Computed values

- KHBr2 in R-3m, #166: HISS frequency of the lowest Γ-point optical mode (negative values denote imaginary frequencies) -64.97 cm-1
- Zr5Zn2Al in I4/mmm, #139: PET-MAD-S 1.6 (machine-learned potential) frequency of the lowest Γ-point optical mode (negative values denote imaginary frequencies) 110.3 cm-1
- Pt2FeCo in Imm2, #44: GGA-PBEsol frequency of the lowest Γ-point optical mode (negative values denote imaginary frequencies) -62.26 cm-1
- Na2LaRuO6 in Fm-3m, #225: GGA-PBEsol frequency of the lowest Γ-point optical mode (negative values denote imaginary frequencies) -139.8 cm-1